Computed values

crystal	case	theory	remark	axial component of the ⁴⁷Ti hyperfine tensor, (A∥ − a$_{iso}$)/2 [MHz]
4H-SiC	Cl–Ti complex (ClC–TiSi), 4H polytype, charge 0, spin 1/2, on the quasi-cubic site of C and the quasi-cubic site of Si, about Cs symmetry, nucleus: Ti with 4 C at 1.96 to 2.39 Å, 1 Cl at 2.41 Å and 1 Si at 2.64 Å, part of the defect and with the most spin	HSE06	transition-metal guests' couplings missed their lab check; the ground state is unsure; the orbital term is left out, and may be large	12.4
rutile (TiO$_{2}$)	F–F complex (FO–FO), charge 0, spin 1, about C2 symmetry, nucleus: Ti with 6 O at 2.00 to 2.03 Å, with the most spin, mean of 2 alike	PBEsol on HSE06 geometries	hardly checked against measurements for such a metal; the orbital term is left out, and may be large	3.14